Simulation summary

compound & case & method & remark & result \\
\hline
*Al(CH$_{3}$)$_{3}$Cl + *TiCl$_{3}$ → *Al(CH$_{3}$)$_{2}$Cl + *Ti(CH$_{3}$)Cl$_{3}$ on Al-terminated Al$_{3}$Ti(110) & - & RPBE//rev-vdW-DF2 & the path's real top is probably higher; only an estimate, as no saddle converged & E$_{act}$ vs. separately adsorbed reactants 0.08 eV \\
InP & (Cd$_{\mathrm{In}}$ + P$_{\mathrm{In}}$) complex, ground-state configuration in each charge state & DD-r²SCAN & - & relaxation volume in charge state -1 with the Fermi level at the valence band maximum -12.2 Å³; relaxation volume in charge state -1 with the Fermi level at the conduction band minimum -26.2 Å³; (dE_f/dε_∥)_min over orientations, (001) biaxial strain, tension positive, q = -1, E$_{F}$ = E$_{VBM}$ 44 meV/%; (dE_f/dε_∥)_max over orientations, (001) biaxial strain, tension positive, q = -1, E$_{F}$ = E$_{VBM}$ 52 meV/%; dE_f/dε for uniaxial stress ∥ [110] (ε > 0 in tension, q = -1, E$_{F}$ = E$_{VBM}$, min. over orientations) -10 meV/%; maximum strain derivative of the defect formation energy over orientations, uniaxial tension along [110], charge state -1, Fermi level at the VBM 59 meV/% \\